First-principles data

[DD-r2SCAN] 4H-SiC (space group P63mc), C on Si's site next to interstitial C, in its lowest form at each charge (remark: the spin is unsure; not checked against measurements): lowest principal elastic dipole moment at charge 0 (positive sign: defect expands the lattice) = -11.2 eV, second-largest principal component of the elastic dipole tensor for charge state 0 (positive if the defect expands the lattice) = -4.6 eV, elastic dipole tensor, max. principal value (q = 0, > 0 for expansion) = 22.0 eV
[DFT (r2SCAN)] theta-Al2O3 (space group No. 12), nitrogen–nitrogen defect pair (N_{O}–N_{O}), in its lowest form at each charge (remark: not checked against measurements): lowest eigenvalue of the elastic dipole tensor in charge state +2, with the Fermi level at the VBM (positive for lattice expansion) = -1.4 eV, middle eigenvalue of the elastic dipole tensor, charge state +2, E_F at the valence band maximum (positive for lattice expansion) = 13.0 eV, maximum eigenvalue of the elastic dipole tensor P_ij for q = +2 and E_F = E_VBM (positive = expansive) = 17.5 eV
[hybrid DFT (HSE06)] monoclinic HfO2 (space group No. 14), hydrogen–scandium defect pair (H_{i}–Sc_{Hf}), in its lowest form at each charge (remark: not checked against measurements): lowest principal elastic dipole moment at charge 0 (positive sign: defect expands the lattice) = -2.1 eV, second-largest principal component of the elastic dipole tensor for charge state 0 (positive if the defect expands the lattice) = -0.2 eV, elastic dipole tensor, max. principal value (q = 0, > 0 for expansion) = 3.2 eV
[hybrid DFT (HSE06)] monoclinic Ga2O3, vacancy–sulfur defect pair (V_{O}–S_{O}), in its lowest form at each charge (remark: not checked against measurements): lowest eigenvalue of the elastic dipole tensor in charge state +2, with the Fermi level at the VBM (positive for lattice expansion) = 11.4 eV, middle eigenvalue of the elastic dipole tensor, charge state +2, E_F at the valence band maximum (positive for lattice expansion) = 19.0 eV, maximum eigenvalue of the elastic dipole tensor P_ij for q = +2 and E_F = E_VBM (positive = expansive) = 25.3 eV